First-principles data

Formula	Symmetry	System	Functional	Remark	Result
Cs3Li3Bi2	R-3m	-	LDA	-	stiffness matrix element C33 20.71 GPa; stiffness matrix element C44 6.99 GPa; Poisson's ratio νH in the Hill approximation 0.341; polycrystalline longitudinal sound velocity 2.112 km/s; isotropic aggregate VS 1.038 km/s; Debye characteristic temperature from elastic data 103.7 K
BAl2PAs2	Immm	-	vdW-DF3-opt2	-	mean atomic volume 16.1 A^3/atom
monoclinic SrC2	-	-	HSE06	-	computed energy band gap 3.47 eV
B19 MoIr	Pmma	-3% uniaxial deformation along [001]	HSE06	without LO-TO splitting	top zone-centre optical mode 249 cm^-1